crystal; space group; functional; rigidity modulus [GPa]; Young's modulus of elasticity [GPa]
orthorhombic Ca2PF; No. 59; r²SCAN; 35; 87